DFT results

## MnTe2 in P-3m1
HSE06 results
net spin moment: 1.04 μB per atom